Calculated properties

- tetragonal Hf4Si3AsTe4 (P-42m): PBEsol bulk modulus K 52 GPa